| Formula | Case | Functional | Remark | Result |
|---|---|---|---|---|
| XeF2 adsorbed on bare monoclinic HfO2(001) | coverage 0.95 per nm², intact | r2SCAN+rVV10 | the surface is metastable, as it has a lower form; at best metastable, as a reacted form is lower in r2SCAN+rVV10 | shortest bond from adsorbate F to surface Hf 2.22 Å; largest change in Xe-F bond length on adsorption 0.115 Å |
| SiF2I adsorbed on Si-terminated HfSi(210) (axes b < c < a) | - | rev-vdW-DF2 | - | shortest bond from adsorbate F to surface Hf 2.31 Å; shortest bond from adsorbate Si to surface Hf 2.63 Å; shortest bond from adsorbate I to surface Hf 2.98 Å; longest F-Si bond length within the adsorbate 1.75 Å; Si-I bond length within the adsorbate 2.74 Å |